formula & symmetry & system & functional & result & observed \\
\hline
MgZn2O3 & I-4m2 & - & PBEsol & mass per unit volume 4.744 g/cm^3; mean nearest-neighbour distance 1.972 Å; unit cell dimension a 3.242 Å; c lattice constant 13.53 Å; average of the 4 shortest interatomic distances from the O site 1.974 Å & - \\
Cu2 In2 S5 Zn1 & P1 & - & r²SCAN & mass per unit volume 4.625 g/cm^3; mean nearest-neighbour distance 2.333 Å; unit cell dimension a 6.731 Å; cell length b 6.732 Å; c lattice constant 10.33 Å; average of the 4 shortest interatomic distances from the Zn site 2.349 Å & - \\
Al5 Cu2 Ru1 & P$\bar{6}$m2 & - & PBEsol & mass per unit volume 5.256 g/cm^3; mean nearest-neighbour distance 2.628 Å; unit cell dimension a 2.744 Å; c lattice constant 17.59 Å; average of the 12 shortest interatomic distances from the Al site 2.764 Å & - \\
Fe1 Ru2 & I4/mmm & - & PBEsol & mass per unit volume 11.41 g/cm^3; mean nearest-neighbour distance 2.555 Å; unit cell dimension a 2.644 Å; c lattice constant 10.75 Å; average of the 12 shortest interatomic distances from the Ru site 2.619 Å & - \\
In1 Pd1 U1 & P$\bar{6}$2m & - & PBEsol & mass per unit volume 12.19 g/cm^3; mean nearest-neighbour distance 2.835 Å; unit cell dimension a 7.169 Å; c lattice constant 4.217 Å; average of the 12 shortest interatomic distances from the In site 3.081 Å & a = 7.421 Å (Fe2P type) \\
Cl1 Se1 Y1 & Pmmn & - & HSE06+D3 & mass per unit volume 3.853 g/cm^3; mean nearest-neighbour distance 2.711 Å; unit cell dimension a 4.044 Å; cell length b 5.608 Å; c lattice constant 7.728 Å; average of the 4 shortest interatomic distances from the Se site 2.843 Å & - \\
ordered Ir$_{3}$In$_{0.5}$Al$_{0.5}$ & P4/mmm & - & r²SCAN & mass per unit volume 18.22 g/cm^3; mean nearest-neighbour distance 2.707 Å; unit cell dimension a 3.896 Å; c lattice constant 7.778 Å; average of the 12 shortest interatomic distances from the Ir site 2.754 Å & - \\
Al1 Mn2 Pd3 & P4mm & magnetic moments reversed on every other (110) plane & PBEsol & mass per unit volume 8.839 g/cm^3; mean nearest-neighbour distance 2.573 Å & - \\
Sr2ZrTiN4 & P4mm & - & r²SCAN & mass per unit volume 4.875 g/cm^3; mean nearest-neighbour distance 2.125 Å; unit cell dimension a 3.961 Å; c lattice constant 8.040 Å; average distance from the Sr site to its first coordination shell 3.017 Å & - \\
titanium diselenide (TiSe$_{2}$) & P4$_{2}$/mnm & - & r²SCAN & mass per unit volume 5.009 g/cm^3; mean nearest-neighbour distance 2.492 Å; unit cell dimension a 6.182 Å; c lattice constant 3.571 Å; average of the 3 shortest interatomic distances from the Se site 2.539 Å & TiSe2 (hexagonal, P-3m1): density = 5.26 g/cm³ \\
Ta2MoSi2C5 & P3m1 & P3m1 order with 36% unlike pairs & r²SCAN & mass per unit volume 7.703 g/cm^3; mean nearest-neighbour distance 1.969 Å; unit cell dimension a 3.226 Å; c lattice constant 27.46 Å & - \\
C1 Co1 Ga1 Mo1 & P6$_{3}$mc & - & r²SCAN & mass per unit volume 8.334 g/cm^3; mean nearest-neighbour distance 2.131 Å; unit cell dimension a 2.983 Å; c lattice constant 12.24 Å; shortest interatomic distance involving Mo 2.121 Å & - \\